DFT results

According to DFT (r2SCAN), InNbO4 in Pnc2 has a static k value of 19.2.
According to GLLB-SC, Ca$_{4}$AsP$_{11}$ in No. 1 (+2% biaxial (100) strain at constant perpendicular cell length) has a calculated band-gap energy of 2.17 eV.
At the DFT (PBEsol) level, MgGePAs in No. 160 shows an E$_{f}$ of -0.18 eV per atom.
According to OFR2, Al$_{2}$CuZr in No. 123 has an E$_{f}$ of -0.44 eV per atom.
According to vdW-DF-cx, Al$_{2}$IrMo$_{3}$Ta$_{2}$ in No. 99 has an average DOS within approximately ±0.2 eV of the Fermi level of 0.754 states/eV per atom.
At the r2SCAN+D3(BJ) level, Nb$_{2}$SrCa$_{2}$BaO$_{9}$ in No. 164 shows a volume of 15.5 Å^3/atom.
At the HISS level, BaCaGa4O8 in Imm2 (under 10 GPa) shows a calculated minimum direct band gap of 6.132 eV.
According to DFT (r2SCAN), Zn$_{2}$Hg$_{5}$S$_{7}$ in No. 119 has a hole effective mass m$_{h}$* harmonically averaged over directions of 0.133 m0.
According to hybrid DFT (HSE06), RhSn2 in Fm-3m has a K$_{0}$ of 118 GPa.
At the hybrid DFT (HSE06) level, RbNbO$_{3}$ (rubidium niobate) in No. 160 (in the KNbO$_{3}$ lattice) shows a calculated band-gap energy of 3.65 eV.
At the optB88-vdW level, V$_{3}$S$_{2}$ in No. 139 shows a volume of 15.0 Å^3/atom.
According to DFT (r2SCAN), Sn$_{2}$PtAuPd in No. 156 has a volume of 19.6 Å^3/atom.